First-principles data

Pt3MnLa2As4 (space group P-4m2), FM; SCAN+rVV10; electronic density of states near the Fermi level (within about 0.4 eV): 0.356 states/eV per atom; electron spin polarization in an energy window around EF: -17.05 %; maximum spin magnetic moment on a single atom: 3.910 μB